Computed values

## adsorbate-free rutile-type SnO2(110), ordered monolayer of the amine C4H11N (R-NH2 → RNH2*, R = butyl)
r2SCAN+rVV10 on rev-vdW-DF2 geometries results
remark: not checked against measurements; sensitive to the slab's thickness; a small difference, which magnifies errors
reaction energy per added molecule (on going from 2.33 to 3.11 per nm², negative if favourable): -1.9 eV

## (111)-oriented silicon passivated with one hydrogen atom on each topmost atom, ordered monolayer of the alkene C8H7F9 (Si-H* + R-CH=CH2 → Si-CH2CH2R*, R = 1H,1H,2H,2H-perfluorohexyl)
BEEF-vdW on rev-vdW-DF2 geometries results
remark: not checked against measurements; a small difference, which magnifies errors
reaction energy per added molecule (on going from 2.23 to 2.61 per nm², negative if favourable): -1.4 eV
reaction energy per added molecule (on going from 2.61 to 3.13 per nm², negative if favourable): -1.7 eV